With r²SCAN ΔSCF, we obtain for Zr substituting for Ga paired with Zn substituting for Ga in monoclinic gallium oxide (charge 0, on the Ga site with 6 O at 1.94 to 2.07 Å, atom: O with 1 Ga at 1.83 Å, 1 Zr at 1.97 Å and 1 Zn at 2.09 Å, 2.0 Å from the defect) (remark: such values missed their lab check) an oxygen 1s core-electron binding energy minus its value at the same site in the defect-free lattice of -0.06 eV, an O 1s binding energy minus its site-averaged value in the defect-free lattice of -0.28 eV, an initial-state contribution to the O 1s core-level shift relative to the same site in the perfect crystal of 0.06 eV and a screening contribution to the O 1s binding-energy shift with respect to the corresponding site in the pristine crystal of -0.12 eV.
Calculations on an O atom (bonded to 2 Hf at 1.96 to 1.98 Å with an angle of 107°; 2.3 Å from the defect's centre; 3.4 Å into the monoclinic HfO2(001) from the electrode's outer plane) at an O vacancy (2.1 Å into the monoclinic HfO2(001) from the electrode's outer plane) in a stack of TaC–monoclinic HfO2–TaC junction with all three layers (001)-oriented with LAK ΔSCF on r²SCAN geometries (remark: atoms' shifts narrowly missed their lab check; one small model of the interface; the stack has a lower, rebuilt form; atoms move off their sites) yield an EB(O 1s, with defect) − EB(O 1s, same atom without defect) of -0.71 eV.
Calculations on an O atom (of a hydroxyl; neighbours Ga at 2.00 Å (which has 5 O), In at 2.19 Å (5 O), In at 2.40 Å (6 O); H at 0.986 Å; 0.99 Å from the defect) at interstitial H (charge +1; as a hydroxyl; nearest metals Ga at 2.5 Å, In at 2.6 Å, Ga at 2.6 Å, In at 2.7 Å and In at 2.9 Å) in amorphous oxide of In and Ga in the atomic ratio 1:2 with LAK ΔSCF on r²SCAN geometries (remark: a learned potential made the glass; without the cell's charged background, about 0.2 eV higher per unit of positive charge) yield an O 1s core-level shift (CLS) from the mean O binding energy in the pristine film of 1.81 eV.
Calculations on an O atom (bonded to 1 Ge at 1.77 Å and 2 Hf at 2.24 to 2.40 Å; 3.7 Å from the defect's centre; 0.8 Å into the amorphous HfO2 from the interface) at a Ge dangling bond (backed by three Ge) with added F (charge 0; at the interface) in a stack of Ge(001) with an overlayer of HfO2 with r²SCAN ΔSCF on HSE06 geometries (remark: atoms' shifts narrowly missed their lab check; one small model of the interface) yield an O 1s chemical shift from the average binding energy in the bulk-like region of the amorphous HfO2 in the absence of the defect of 0.70 eV.
With r²SCAN ΔSCF, we obtain for an O atom (neighbours Ga at 1.87 Å (which has 4 O), Ga at 1.88 Å (5 O), Ga at 1.89 Å (4 O); 2.45 Å from the defect) at an O vacancy (charge 0; the missing O was bonded to 2 Ga and 1 Zn; nearest metals Ga at 1.3 Å, Zn at 1.8 Å, Ga at 2.4 Å, Ga at 2.9 Å and Zn at 3.5 Å) in amorphous oxide of Ga and Zn in the atomic ratio 5:1 (remark: not checked against measurements; a learned potential made the glass) an O 1s core-level shift (CLS) from the mean O binding energy in the pristine film of 0.34 eV.
Calculations on an O atom (neighbours Zn at 1.94 Å (which has 3 O), Zn at 2.00 Å (4 O), In at 2.21 Å (6 O), In at 2.25 Å (6 O); 2.89 Å from the defect) at an O vacancy holding two H (charge 0; as two H on metals; the missing O was bonded to 3 In; nearest metals In at 1.9 Å, In at 2.3 Å, In at 2.4 Å, Zn at 3.2 Å and Zn at 3.3 Å) in amorphous oxide of In and Zn in the atomic ratio 1:1 with HSE06 ΔSCF on r²SCAN geometries (remark: not checked against measurements; a learned potential made the glass; includes a lasting rearrangement of the glass) yield an O 1s core-level shift (CLS) from the mean O binding energy in the pristine film of -0.12 eV.
With r²SCAN ΔSCF on HSE06 geometries, we obtain for an O atom (bonded to 1 H at 1.03 Å, 1 Si at 1.63 Å and 1 Hf at 2.17 Å; bonded to the added H; 0.8 Å into the amorphous SiO2 from the interface) at interstitial H (charge +1; 0.6 Å into the amorphous SiO2 from the interface) in a stack of interface model of monoclinic HfO2(001) on a-SiO2 (remark: atoms' shifts narrowly missed their lab check; one small model of the interface; includes this model's interface dipole) an O 1s binding energy shift with respect to the average peak position within the monoclinic HfO2 without the defect of 2.58 eV.
Calculations on an O atom (bonded to 2 Hf at 1.96 Å with an angle of 138°; 3.0 Å from the defect's centre; 1.7 Å into the amorphous HfO2 from the interface) at an O dangling bond (backed by one Hf) with F in place of the O (charge 0; 1.5 Å into the amorphous HfO2 from the interface) in a stack of non-crystalline HfO2 on top of a single WS2 monolayer with HSE06 ΔSCF on HSE06+D3(BJ) geometries (remark: atoms' shifts narrowly missed their lab check; one small model of the interface) yield an EB(O 1s, with defect) − EB(O 1s, same atom without defect) of -0.23 eV.